DFT results

formula, space group, case, lab value, theory, theoretical band gap E_g [eV]
zinc-blende BeS, "F-43m, No. 216", -0.5% biaxial strain in the (111) plane, unstrained BeS (F-43m): band gap 5.5 eV, GLLB-SC, 4.9
ZrSiC2, "P3m1, No. 156", +1.2% biaxial strain in the (0001) plane, -, HSE06, 1.6